Computed values

compound, space group, system, theory, remark, result
cubic antiperovskite Ca₃SnO, -, -, GGA-PBEsol, without LO-TO splitting, highest phonon wavenumber at q = 0 (without LO–TO splitting) 297 cm-1
BeMg₂O₃, "Imm2, orthorhombic", -, GGA-PBEsol, -, formation energy per atom -2.60 eV/atom
RuIn3, P42/mnm, +1.6% uniaxial strain along [110], HISS, -, cell volume per atom 22.1 A^3/atom
Cs4Cu3Ag, Pmm2, -1% biaxial strain in the (001) plane, r2SCAN+D3(BJ)-ATM, -, cell volume per atom 38.2 A^3/atom
CaCuP, "P6₃/mmc, hexagonal", -, LDA, -, formation energy per atom -0.95 eV/atom
Sc₂SnSe₅, "P1̄, triclinic", -, optB88-vdW, -, calculated band-gap energy 0.00 eV
BaPdCdGa, "R3m, rhombohedral", keeping the BaPdInGa lattice, GGA-PBEsol, -, mean density of states in a window of roughly ±0.2 eV centred on EF 0.606 states/eV per atom; average Fermi velocity 4.912 10⁵ m/s
W2RuN, P-6m2, -, r²SCAN, -, mean density of states in a window of roughly ±0.2 eV centred on EF 0.483 states/eV per atom; average Fermi velocity 4.120 10⁵ m/s; ħω_p (directional average) 4.870 eV; free-carrier plasma energy in the ab plane 5.101 eV; Drude plasma energy ħω_p along the c axis 4.370 eV; direction-averaged resistivity scaling figure of merit (ρ0λ) 11.05 10⁻¹⁶ Ω m²
VMo₂, "I4/mmm, tetragonal", -, rev-vdW-DF2, without LO-TO splitting, highest phonon wavenumber at q = 0 (without LO–TO splitting) 298 cm-1
PbAl₂SnO₆, "Amm2, orthorhombic", -, HSE, doubtful: it includes the strain energy of another functional's geometry, formation energy per atom -2.10 eV/atom
PdCuGa2, P4/mmm, -, PET-OMAD-S (machine-learned potential), -, Hill-averaged shear modulus GH 29.13 GPa; E_VRH 81.36 GPa; C11 184.6 GPa; C12 89.82 GPa; C13 120.7 GPa; C33 145.7 GPa
cesium hexachloroantimonate(V) (CsSbCl₆), "R3̄, rhombohedral", "+2.4% biaxial strain parallel to (0001), zero out-of-plane strain", r2SCAN+D3(BJ)-ATM, -, strain energy Es 2.775 meV atom⁻¹; avg. in-plane stress (+ = tension) 0.556 GPa